Calculations on a thin (0001)-oriented layer of Si3N4 (t ≈ 7 Å, outermost N atoms replaced with P) with HSE06@PBE yield an ionisation energy of 6.7 eV.
With r²SCAN, we obtain for the (110) surface of BN in F-43m (15.3 Å film) an average nearest-neighbor distance ⟨d_NN⟩ of 1.536 angstrom, a slab thickness between the outermost nuclei of 14.03 angstrom and a shortest nearest-neighbor distance of 1.453 angstrom.
Experiment gives PbS (Fm-3m) an ionisation energy of 5 eV (photoemission threshold). Calculations on the (110) face of galena (PbS) (film thickness 12.5 Å) with LDA yield an ionisation energy of 4.7 eV.
Calculations on a 2D sheet of monoclinic WMoSSe3 in Cm (1 layer thick) with LDA (remark: doubtful) yield a CBM effective mass of 0.51 m_e.